Relaxed structures from a DFT study of interstitial Zn at the perfect screw dislocation in GaAs (F-43m)

They can include metastable forms and reference structures, such as a clean host or a free molecule. Learned potentials proposed many of the starting structures, and made any amorphous part.

The defect in the dipole's cell (As288Ga288Zn, charge -1, net moment 1 μB), relaxed in r2SCAN:
577
Lattice="21.2493 -19.6576 2.0034 20.655 19.6576 -2.0062 0 0 16.0337" pbc="T T T"
Ga 30.109 10.229 -0.948
Ga 13.848 6.872 -0.67
As 13.861 9.32 -0.722
As 27.776 9.474 -0.728
As 25.462 6.186 -0.553
Ga 16.174 10.156 -0.568
Ga 25.439 13.56 -0.569
As 18.518 6.108 -0.501
Ga 20.827 6.954 -0.481
As 20.824 9.409 -0.509
Ga 23.134 10.257 -0.547
As 16.176 12.608 -0.506
As 23.129 12.713 -0.477
Ga 18.539 3.658 -0.372
Ga 18.481 13.463 -0.429
As 18.487 15.916 -0.236
Ga 20.769 16.782 -0.237
Ga 33.772 0.276 0.04
As 20.647 19.23 0.023
As 38.446 -0.47 0.065
Ga 40.723 0.396 0.069
Ga 5.79 0.487 0.128
Ga 28.006 -2.816 0.312
Ga 29.949 0.546 0.337
Ga 14.112 -2.963 0.366
As 5.689 2.928 0.39
Ga 35.968 3.594 0.483
Ga 8.004 3.705 0.614
As 11.847 -3.888 0.69
As 33.669 2.722 0.676
As 8.012 6.171 0.717
As 30.419 -6.944 0.764
Ga 11.811 -6.304 0.779
Ga 31.286 6.936 0.935
Ga 10.334 6.95 1.043
As 10.343 9.412 0.952
As 31.292 9.398 1.004
As 9.462 -6.972 1.136
Ga 32.75 -6.218 1.179
As 32.787 -3.772 1.153
As 28.937 6.246 1.242
Ga 12.676 10.18 1.222
As 12.724 2.781 1.317
Ga 28.957 3.818 1.32
Ga 26.619 10.287 1.316
As 15.028 6.069 1.373
As 17.344 9.358 1.448
As 24.303 9.453 1.441
As 26.623 12.746 1.388
Ga 7.048 -2.767 1.544
Ga 15.033 3.616 1.511
As 21.993 6.149 1.529
Ga 17.342 6.904 1.482
Ga 24.303 6.997 1.458
Ga 19.653 10.204 1.498
Ga 14.99 13.439 1.477
As 4.752 -3.639 1.612
As 26.653 2.905 1.562
As 19.646 12.657 1.563
Ga 21.951 13.509 1.553
Ga 35.063 -2.948 1.667
As 10.705 -0.571 1.655
As 19.704 2.84 1.666
Ga 22.007 3.693 1.651
As 21.929 15.961 1.727
Ga 26.559 0.434 1.823
As 24.291 -0.398 1.92
Ga 12.938 0.364 1.903
Ga 19.771 0.392 1.936
As 17.482 -0.467 1.998
Ga 2.271 0.438 2.036
As 34.909 -0.514 2.059
As 6.958 -0.331 2.108
Ga 37.216 0.345 2.09
As 22.153 -3.704 2.214
Ga 17.553 -2.917 2.238
Ga 24.442 -2.841 2.201
As 20.007 -16.812 2.326
Ga 22.308 -15.956 2.325
As 22.284 -13.503 2.449
As 19.915 -7.001 2.418
Ga 22.223 -6.153 2.4
As 15.257 -3.765 2.385
As 29.239 -3.624 2.438
As 37.161 2.792 2.436
Ga 4.533 3.734 2.412
Ga 17.622 -12.757 2.509
Ga 24.595 -12.663 2.509
As 17.619 -10.298 2.547
As 24.593 -10.207 2.524
Ga 19.931 -9.456 2.482
As 26.899 -6.909 2.541
Ga 15.276 -6.219 2.532
As 15.309 -13.597 2.62
Ga 26.905 -9.359 2.641
Ga 10.612 -2.917 2.613
Ga 29.221 -6.075 2.678
As 9.175 3.016 2.714
Ga 12.966 -9.492 2.774
As 12.968 -7.04 2.779
Ga 29.944 0.579 2.84
Ga 32.464 3.616 2.787
As 32.47 6.084 2.873
Ga 31.619 -2.977 3.062
Ga 9.076 0.612 3.067
As 11.528 6.11 3.118
Ga 30.117 10.237 3.062
As 33.922 -7.027 3.237
Ga 8.295 -6.102 3.207
Ga 11.524 3.643 3.216
As 30.119 2.977 3.282
Ga 13.852 6.903 3.329
Ga 27.781 7.015 3.291
As 13.852 9.359 3.263
As 27.785 9.469 3.29
As 8.321 -3.629 3.377
Ga 16.17 10.176 3.43
Ga 25.435 13.55 3.433
Ga 25.481 3.73 3.548
As 18.512 6.098 3.508
As 25.467 6.186 3.452
Ga 20.823 6.946 3.526
As 20.821 9.401 3.498
Ga 23.131 10.248 3.462
As 16.166 12.629 3.484
As 23.126 12.703 3.528
As 16.217 2.796 3.574
Ga 18.53 3.643 3.64
Ga 18.474 13.472 3.572
As 36.217 -3.77 3.677
Ga 3.563 -2.832 3.679
As 23.175 2.885 3.669
As 18.449 15.926 3.737
Ga 38.516 -2.921 3.765
As 27.818 -0.327 3.803
Ga 20.743 16.786 3.756
Ga 16.252 0.358 3.947
Ga 23.202 0.434 3.914
As 38.424 -0.471 4.047
As 3.389 -0.393 4.015
As 20.929 -0.433 3.957
As 20.646 19.234 4.036
As 31.518 -0.775 4.085
As 13.925 -0.491 4.055
Ga 5.654 0.444 4.087
Ga 40.722 0.39 4.065
As 25.596 -3.648 4.248
Ga 20.998 -2.883 4.195
Ga 27.87 -2.77 4.222
Ga 33.739 0.255 4.171
As 23.48 -16.77 4.306
As 18.708 -3.743 4.254
Ga 18.814 -16.014 4.362
As 23.398 -6.952 4.433
Ga 18.753 -6.196 4.417
Ga 14.074 -2.936 4.376
As 5.712 2.913 4.399
As 18.797 -13.556 4.492
As 25.764 -13.469 4.52
Ga 21.109 -12.708 4.463
As 21.102 -10.252 4.49
Ga 23.415 -9.406 4.512
As 16.447 -7.038 4.522
Ga 25.707 -6.094 4.492
Ga 35.947 3.579 4.501
Ga 16.453 -9.493 4.569
Ga 14.138 -12.783 4.67
Ga 28.077 -12.642 4.682
As 14.143 -10.328 4.729
As 28.08 -10.189 4.672
As 11.744 -3.671 4.678
As 33.634 2.714 4.69
Ga 7.999 3.842 4.673
As 7.992 6.265 4.739
As 30.411 -6.947 4.76
Ga 11.761 -6.157 4.78
Ga 30.406 -9.403 4.898
Ga 31.287 6.919 4.943
Ga 10.339 6.967 5.048
As 10.352 9.425 4.956
As 31.291 9.385 5.01
As 9.456 -6.954 5.154
Ga 32.736 -6.244 5.225
As 32.753 -3.823 5.178
Ga 12.687 10.18 5.236
As 28.955 6.171 5.254
Ga 26.61 10.288 5.32
As 12.718 2.731 5.356
Ga 28.944 3.709 5.35
As 15.02 6.06 5.373
As 17.338 9.361 5.446
As 24.3 9.443 5.449
As 26.607 12.74 5.398
Ga 7.069 -2.808 5.518
Ga 15.029 3.597 5.525
As 21.992 6.147 5.537
Ga 17.336 6.903 5.487
Ga 24.303 6.986 5.467
Ga 19.651 10.206 5.501
Ga 15.002 13.437 5.485
As 4.761 -3.654 5.612
As 26.626 2.932 5.569
As 19.648 12.663 5.561
Ga 21.955 13.515 5.555
Ga 35.014 -2.968 5.693
Ga 9.038 0.562 5.672
As 19.71 2.839 5.673
Ga 22.015 3.693 5.658
As 21.929 15.971 5.716
Ga 26.681 0.492 5.791
As 17.484 -0.475 5.947
As 24.384 -0.378 5.927
Ga 19.763 0.389 5.915
As 6.834 -0.386 6.035
Ga 31.161 -2.257 6.11
As 34.987 -0.526 6.095
Ga 12.842 0.324 6.119
Ga 37.271 0.342 6.105
Ga 2.281 0.441 6.075
As 22.149 -3.696 6.23
Ga 17.551 -2.922 6.241
Ga 24.43 -2.824 6.207
As 20.001 -16.816 6.33
Ga 22.305 -15.962 6.329
As 29.059 -3.53 6.298
As 19.916 -6.999 6.434
Ga 22.224 -6.148 6.414
As 15.254 -3.773 6.371
As 37.168 2.788 6.441
Ga 4.532 3.738 6.392
As 22.291 -13.504 6.455
Ga 17.613 -12.763 6.521
Ga 24.603 -12.652 6.518
As 24.602 -10.193 6.531
Ga 19.928 -9.456 6.495
As 26.921 -6.879 6.542
Ga 15.275 -6.227 6.529
As 15.299 -13.608 6.639
As 17.616 -10.301 6.561
Ga 26.923 -9.348 6.643
As 9.171 2.877 6.646
Ga 12.961 -9.497 6.75
As 12.959 -7.04 6.728
Ga 29.251 -6.011 6.655
Ga 10.61 -3.019 6.826
Ga 32.441 3.59 6.825
As 32.462 6.07 6.889
As 10.69 -0.593 7.077
As 11.513 6.107 7.119
Ga 30.112 10.226 7.068
Ga 8.274 -6.111 7.226
Ga 11.481 3.645 7.191
As 33.937 -7.035 7.264
As 30.102 2.922 7.341
Ga 13.849 6.884 7.332
Ga 27.776 7.018 7.272
As 13.859 9.335 7.267
As 27.779 9.466 7.284
As 8.277 -3.653 7.417
Ga 16.172 10.167 7.437
Ga 25.437 13.559 7.445
As 18.518 6.11 7.513
As 25.468 6.18 7.463
Ga 20.828 6.955 7.534
As 20.822 9.41 7.505
Ga 23.134 10.256 7.467
As 16.178 12.621 7.489
As 23.126 12.713 7.536
As 16.242 2.802 7.585
Ga 18.541 3.658 7.645
Ga 25.489 3.724 7.598
Ga 18.483 13.469 7.576
As 36.239 -3.773 7.678
Ga 3.571 -2.823 7.673
As 23.178 2.884 7.682
As 18.468 15.922 7.737
Ga 38.533 -2.92 7.767
Ga 20.758 16.784 7.756
As 31.619 -0.779 7.934
As 27.709 -0.337 7.883
Ga 16.419 0.367 7.948
Ga 23.202 0.431 7.9
As 14.178 -0.513 8.041
As 3.49 -0.379 8.027
As 20.91 -0.427 7.958
As 20.66 19.233 8.023
As 38.444 -0.473 8.068
Ga 40.724 0.395 8.073
Ga 5.791 0.488 8.139
Ga 21.009 -2.876 8.22
Ga 27.827 -2.762 8.229
Ga 33.845 0.26 8.183
As 23.477 -16.765 8.316
As 18.71 -3.732 8.271
As 25.575 -3.656 8.256
Ga 18.818 -16.011 8.37
As 23.403 -6.953 8.442
Ga 18.747 -6.188 8.429
Ga 14.118 -2.963 8.386
Ga 29.824 0.723 8.423
As 5.691 2.93 8.404
As 18.802 -13.556 8.498
As 25.771 -13.461 8.531
Ga 21.112 -12.707 8.467
As 21.107 -10.252 8.496
Ga 23.42 -9.405 8.52
As 16.438 -7.029 8.533
Ga 25.713 -6.098 8.499
Ga 35.967 3.583 8.507
Ga 16.445 -9.488 8.579
Ga 8.005 3.707 8.629
Ga 14.126 -12.771 8.682
Ga 28.078 -12.612 8.722
As 14.125 -10.303 8.737
As 28.09 -10.158 8.694
As 30.454 -6.901 8.749
As 11.852 -3.888 8.71
As 33.658 2.712 8.707
As 8.014 6.175 8.73
Ga 11.813 -6.305 8.797
Ga 30.422 -9.372 8.896
Ga 31.294 6.94 8.954
As 10.352 9.419 8.96
As 31.297 9.402 9.022
Ga 10.335 6.956 9.056
As 9.463 -6.974 9.153
As 32.906 -3.798 9.244
Ga 12.7 10.138 9.245
Ga 32.789 -6.215 9.262
As 12.724 2.78 9.332
As 28.94 6.27 9.264
Ga 26.62 10.283 9.329
Ga 28.968 3.85 9.365
As 15.027 6.073 9.38
As 26.62 12.744 9.402
Ga 15.033 3.619 9.521
As 21.995 6.149 9.545
Ga 17.341 6.908 9.494
Ga 24.306 6.995 9.475
As 17.34 9.363 9.457
As 24.302 9.452 9.456
Ga 19.65 10.208 9.51
Ga 15.034 13.426 9.502
As 4.747 -3.639 9.624
Ga 7.044 -2.768 9.558
As 26.669 2.918 9.595
As 19.644 12.663 9.574
Ga 21.949 13.512 9.566
Ga 35.141 -2.972 9.748
As 10.704 -0.571 9.67
As 19.709 2.842 9.684
Ga 22.013 3.693 9.671
As 21.918 15.965 9.73
Ga 31.086 -2.162 9.81
Ga 12.938 0.364 9.919
Ga 26.568 0.449 9.874
As 17.488 -0.464 10.018
As 24.305 -0.392 9.957
Ga 2.281 0.441 10.043
Ga 19.779 0.394 9.957
As 35.029 -0.528 10.131
As 6.955 -0.332 10.122
Ga 37.3 0.357 10.124
As 20.006 -16.811 10.339
Ga 22.309 -15.952 10.339
As 22.186 -3.694 10.256
As 29.094 -3.534 10.251
Ga 17.561 -2.914 10.265
Ga 24.487 -2.83 10.264
As 19.923 -6.997 10.438
Ga 22.233 -6.145 10.425
As 15.263 -3.762 10.407
Ga 4.537 3.74 10.425
As 22.29 -13.495 10.464
Ga 17.622 -12.76 10.527
Ga 24.603 -12.648 10.525
As 24.609 -10.186 10.539
Ga 19.934 -9.453 10.5
As 37.18 2.801 10.457
As 15.307 -13.603 10.64
As 17.621 -10.299 10.565
As 26.935 -6.859 10.554
Ga 15.279 -6.216 10.551
Ga 10.609 -2.917 10.628
Ga 26.926 -9.325 10.656
Ga 29.281 -6.029 10.658
As 9.173 3.014 10.729
Ga 12.969 -9.488 10.792
As 12.97 -7.037 10.796
Ga 32.488 3.638 10.839
Ga 29.949 0.687 10.922
As 32.483 6.102 10.895
Ga 9.072 0.61 11.082
As 11.528 6.108 11.131
Ga 30.117 10.241 11.078
Ga 8.293 -6.101 11.222
Ga 11.522 3.642 11.23
As 33.981 -7.084 11.26
Ga 13.858 6.883 11.349
Ga 27.778 7.023 11.319
As 13.864 9.33 11.292
As 27.784 9.475 11.309
As 8.316 -3.629 11.392
As 30.14 3.063 11.352
Ga 25.432 13.551 11.448
As 18.509 6.101 11.521
As 25.467 6.19 11.474
Ga 20.82 6.949 11.54
As 20.817 9.405 11.513
Ga 16.177 10.162 11.453
Ga 23.129 10.251 11.477
As 16.186 12.614 11.514
As 23.122 12.706 11.544
Zn 32.563 -3.019 11.558
As 16.214 2.8 11.588
Ga 25.489 3.734 11.582
Ga 18.488 13.47 11.596
As 36.324 -3.786 11.723
Ga 3.555 -2.831 11.688
As 23.182 2.887 11.691
Ga 18.527 3.646 11.653
Ga 38.594 -2.918 11.786
As 18.484 15.923 11.773
Ga 20.767 16.787 11.78
As 27.859 -0.274 11.874
Ga 23.21 0.437 11.947
As 3.385 -0.392 12.03
As 20.937 -0.43 11.981
Ga 16.25 0.362 11.961
As 31.56 -0.753 12.147
As 13.923 -0.489 12.07
As 38.502 -0.469 12.066
Ga 5.651 0.443 12.102
Ga 40.775 0.4 12.079
As 20.659 19.235 12.066
Ga 21.025 -2.88 12.232
Ga 33.791 0.276 12.168
As 23.484 -16.766 12.319
As 18.728 -3.737 12.28
As 25.742 -3.614 12.304
Ga 28.062 -2.699 12.297
Ga 18.828 -16.003 12.38
As 23.428 -6.931 12.449
Ga 18.76 -6.189 12.436
Ga 14.07 -2.934 12.391
As 5.709 2.912 12.413
As 18.807 -13.546 12.509
As 25.771 -13.461 12.535
Ga 21.118 -12.697 12.478
As 21.115 -10.239 12.505
Ga 23.431 -9.39 12.527
As 16.453 -7.032 12.539
Ga 25.746 -6.07 12.52
Ga 35.97 3.59 12.526
Ga 16.459 -9.486 12.586
Ga 14.149 -12.772 12.69
Ga 28.085 -12.631 12.694
As 14.15 -10.319 12.746
As 28.096 -10.173 12.685
As 11.74 -3.669 12.694
As 33.665 2.725 12.729
Ga 7.997 3.84 12.686
As 30.452 -6.904 12.78
Ga 11.76 -6.155 12.797
As 7.99 6.263 12.753
Ga 30.424 -9.374 12.899
Ga 31.284 6.931 12.964
As 10.351 9.422 12.97
As 31.291 9.395 13.027
Ga 10.336 6.965 13.059
As 9.454 -6.95 13.169
Ga 32.827 -6.331 13.248
As 28.95 6.19 13.287
Ga 12.698 10.122 13.275
Ga 26.607 10.292 13.339
As 12.715 2.731 13.372
Ga 28.95 3.733 13.422
As 15.02 6.054 13.399
As 26.604 12.743 13.415
Ga 7.062 -2.807 13.533
Ga 15.028 3.594 13.544
Ga 17.336 6.898 13.507
Ga 24.298 6.992 13.485
As 17.341 9.354 13.471
As 24.297 9.448 13.465
Ga 19.652 10.204 13.522
Ga 15.019 13.413 13.518
As 33.067 -3.954 13.587
As 4.752 -3.654 13.626
As 26.634 2.933 13.604
As 21.988 6.151 13.552
As 19.651 12.66 13.589
Ga 21.957 13.515 13.578
Ga 9.033 0.561 13.689
As 19.705 2.842 13.686
Ga 22.009 3.698 13.673
As 21.934 15.971 13.747
Ga 35.262 -2.963 13.8
Ga 19.756 0.393 13.928
Ga 26.692 0.487 13.858
As 17.478 -0.473 13.96
As 24.396 -0.377 13.96
As 35.089 -0.518 14.077
As 6.828 -0.385 14.053
Ga 12.839 0.324 14.135
Ga 2.289 0.44 14.099
Ga 37.338 0.355 14.103
As 20.016 -16.809 14.346
Ga 22.314 -15.957 14.345
As 22.213 -3.685 14.257
Ga 17.545 -2.92 14.253
Ga 24.524 -2.822 14.257
As 19.93 -6.99 14.448
Ga 22.241 -6.139 14.43
As 15.25 -3.772 14.384
As 29.277 -3.613 14.449
Ga 4.532 3.734 14.41
As 22.295 -13.501 14.471
Ga 17.623 -12.753 14.539
Ga 24.605 -12.654 14.534
As 24.602 -10.199 14.547
Ga 19.938 -9.447 14.51
Ga 15.274 -6.225 14.544
As 37.195 2.796 14.461
As 17.625 -10.292 14.577
As 26.923 -6.907 14.564
As 15.311 -13.598 14.658
Ga 26.921 -9.365 14.66
As 12.959 -7.036 14.743
Ga 29.248 -6.07 14.711
As 9.167 2.877 14.662
Ga 12.962 -9.492 14.766
Ga 10.605 -3.018 14.841
Ga 32.426 3.6 14.854
As 32.459 6.077 14.903
As 10.687 -0.592 15.094
As 31.677 -0.516 15.079
As 11.51 6.106 15.136
Ga 8.271 -6.11 15.243
Ga 31.586 -2.918 15.167
Ga 11.478 3.644 15.207
As 33.967 -7.109 15.303
Ga 27.769 7.029 15.298
As 8.272 -3.651 15.432
As 30.106 2.862 15.375
As 16.239 2.802 15.605
Ga 25.475 3.731 15.611
Ga 3.574 -2.824 15.697
As 23.166 2.886 15.694
As 36.352 -3.799 15.777
Ga 38.607 -2.915 15.825
As 27.753 -0.39 15.915
Ga 23.186 0.434 15.912
As 20.897 -0.427 15.968
Ga 16.415 0.367 15.964
As 14.174 -0.513 16.057
As 3.489 -0.38 16.054
Ga 21.003 -2.877 16.215
As 23.478 -16.766 16.334
As 18.705 -3.733 16.275
As 25.687 -3.658 16.317
Ga 18.834 -16.001 16.387
Ga 18.747 -6.188 16.44
As 18.81 -13.547 16.515
As 25.768 -13.468 16.548
Ga 21.118 -12.703 16.483
As 21.111 -10.249 16.513
Ga 23.423 -9.405 16.536
As 16.437 -7.028 16.547
As 23.409 -6.952 16.458
Ga 25.722 -6.107 16.522
Ga 16.445 -9.487 16.594
Ga 14.125 -12.769 16.698
Ga 28.075 -12.624 16.74
As 28.082 -10.177 16.712
As 14.125 -10.301 16.753
Ga 30.416 -9.402 16.921
